formula	symmetry	case	method	remark	result
IrNiCu4	P4/mmm	-	PBEsol+DMFT	-	largest long-lived d-shell local moment in the paramagnetic state 0.217 μB; largest instantaneous d-shell magnetic moment 1.000 μB; m*/m_band 1.224
Ta2CrCu	Fm-3m	-	PBEsol+DMFT	-	largest long-lived d-shell local moment in the paramagnetic state 0.150 μB; largest instantaneous d-shell magnetic moment 1.752 μB; m*/m_band 1.077
tetragonal CaTi2Ir2	No. 139	-	PBEsol+DMFT	-	largest long-lived d-shell local moment in the paramagnetic state 0.139 μB; largest instantaneous d-shell magnetic moment 1.589 μB; m*/m_band 1.113
MgCuO2	Cmme	-1.5% uniaxial strain along [010]	PBEsol+DMFT	-	largest long-lived d-shell local moment in the paramagnetic state 0.862 μB; largest instantaneous d-shell magnetic moment 0.937 μB
tetragonal TiNbO4	No. 119	-1% uniaxial strain along [001]	PBEsol+DMFT	-	largest long-lived d-shell local moment in the paramagnetic state 0.720 μB; largest instantaneous d-shell magnetic moment 1.346 μB; m*/m_band 2.840
β-Nb2N	-	-	PBEsol+DMFT	-	largest long-lived d-shell local moment in the paramagnetic state 0.068 μB; largest instantaneous d-shell magnetic moment 1.677 μB; m*/m_band 1.096
orthorhombic AgCuO2	No. 47	-	PBEsol+DMFT	-	largest long-lived d-shell local moment in the paramagnetic state 0.385 μB; largest instantaneous d-shell magnetic moment 0.844 μB; m*/m_band 1.931
triclinic AgMnInS3	No. 1	+2% biaxial strain in the (001) plane, other dimensions held	PBEsol+DMFT	-	largest long-lived d-shell local moment in the paramagnetic state 4.741 μB; largest instantaneous d-shell magnetic moment 4.769 μB
orthorhombic Sr2CuO3	No. 71	+2.4% biaxial strain in the (001) plane, other dimensions held	PBEsol+DMFT	-	largest long-lived d-shell local moment in the paramagnetic state 0.118 μB; largest instantaneous d-shell magnetic moment 0.752 μB; m*/m_band 1.516
YCo2P2	I4/mmm	-	PBEsol+DMFT	-	largest long-lived d-shell local moment in the paramagnetic state 0.365 μB; largest instantaneous d-shell magnetic moment 1.382 μB; m*/m_band 1.668
hexagonal FeSi	No. 194	-	PBEsol+DMFT	-	largest long-lived d-shell local moment in the paramagnetic state 1.020 μB; largest instantaneous d-shell magnetic moment 1.908 μB; m*/m_band 2.462
rutile-type RuO2	-	-	PBEsol+DMFT	-	largest long-lived d-shell local moment in the paramagnetic state 0.670 μB; largest instantaneous d-shell magnetic moment 1.669 μB; m*/m_band 1.701
rhombohedral CoNi2Mn	No. 166	-	PBEsol+DMFT	-	largest long-lived d-shell local moment in the paramagnetic state 3.173 μB; largest instantaneous d-shell magnetic moment 3.429 μB
monoclinic Mg2TiTaN4	No. 10	-	PBEsol+DMFT	-	largest long-lived d-shell local moment in the paramagnetic state 0.067 μB; largest instantaneous d-shell magnetic moment 1.341 μB; m*/m_band 1.075
FeF4	Cmmm	+1.5% uniaxial strain along [100], other dimensions held	PBEsol+DMFT	not the ground state	largest long-lived d-shell local moment in the paramagnetic state 3.883 μB; largest instantaneous d-shell magnetic moment 3.980 μB
tetragonal MnNi5	No. 123	-	PBEsol+DMFT	not the ground state	largest long-lived d-shell local moment in the paramagnetic state 3.283 μB; largest instantaneous d-shell magnetic moment 3.501 μB